formula & space group & system & theory & remark & result \\
\hline
BiIrO$_4$ & P-1 & neutral vacant Bi site (Vac$_{Bi}$), supercell size: 36 atoms, reference: pure elements & HSE06 & doubtful: it includes the strain energy of another functional's geometry & formation energy E$_f$ 6.12 eV \\
B3 titanium carbide & - & neutral Cu in an interstitial position (Cu$_{i}$), supercell of 54 atoms & r²SCAN & - & maximum host-atom displacement Δr$_{max}$ 0.129 Å \\
O$_2$SnV & R-3m & - & LDA & - & DOS near E$_F$ (about ±0.4 eV) 0.742 states/eV per atom; spin polarisation near the Fermi level 77.70 %; highest spin magnetic moment among all atomic sites 1.561 μB \\
ordered Sn$_{0.0625}$Si$_{0.4375}$Ge$_{0.5}$ & C2 & As substitutional on Ge (As$_{Ge}$) (site 2 of 4), 1 of 24 replaced & r²SCAN & - & a 7.934 Å; lattice parameter b 11.25 Å; unit-cell edge length c 7.929 Å; mean distance between the dopant and its 4 nearest neighbours 2.474 Å; ΔV$_{atom}$/V$_{atom}$ 0.036 % \\
(1 1 0)-oriented MoNiTi$_4$ surface & P4/mmm & film thickness 4.4 Å & r²SCAN & - & DOS near E$_F$ (about ±0.2 eV) 1.170 states/eV per atom \\
(0 1 0)-oriented ordered Ba$_{0.2}$Sr$_{0.8}$O surface & C2/m & film thickness 5.5 Å & r²SCAN+D4 & - & surface formation energy 1.42 J/m^2 \\
fergusonite samarium niobate & - & - & r²SCAN & - & net spin moment 0.83 μ_B/atom \\
CoGa$_2$Ir & P4/mmm & Rh substitutional on Co (Rh$_{Co}$), 1 of 8 replaced & r²SCAN & doubtful & cell spin magnetic moment 4.894 μB \\
Ga6Te4SeS & - & neutral S-on-Te antisite (site 4 of 4) in a sheet, 60-atom cell, from the pure elements & HSE06 & - & formation energy E$_f$ -0.53 eV \\
V3Au2 & I4/mmm & neutral V vacancy (8-fold site), 25-atom cell, Au-rich & r²SCAN & - & formation energy E$_f$ 2.38 eV \\
Pt$_2$S$_2$Se$_4$Ti & P-3m1 & I substitutional on Se (I$_{Se}$) (site 1 of 2), 1 of 16 replaced & r²SCAN+D3(BJ) & - & a 3.634 Å; unit-cell edge length c 16.67 Å; mean distance between the dopant and its 3 nearest neighbours 2.715 Å; ΔV$_{atom}$/V$_{atom}$ 1.483 % \\
SnSSe & F-43m & Br substituting for S, 1 in 16 & r²SCAN+D3(BJ)+SOC & doubtful: it includes the strain energy of another functional's geometry & substitution energy -0.39 eV \\
(11-20)-oriented scandium monosulfide surface & P6$_3$/mmc & film thickness 5.4 Å & BEEF-vdW & - & DOS near E$_F$ (about ±0.4 eV) 0.673 states/eV per atom \\
(11-20)-oriented Br$_6$HgRbSc surface & P312 & film thickness 10.6 Å & HSE06 & - & conduction band minimum below the vacuum level 4.36 eV \\
Ti3Mo2Ni & P4/mmm & neutral Ni vacancy, 24-atom cell, from the pure elements & LDA & doubtful: it includes the strain energy of another functional's geometry & formation energy E$_f$ 2.41 eV \\
B2 ruthenium aluminide & - & Cr substitutional on Al (Cr$_{Al}$), 1 of 16 replaced & r²SCAN & - & DOS near E$_F$ (about ±0.4 eV) 0.697 states/eV per atom \\